Computed values

At the r2SCAN level, RbAuTe (Pmma, no. 51) (temperature: 600, doping: 20) shows a p-type power factor along the optimal axis relative to the polycrystalline average of 2.35.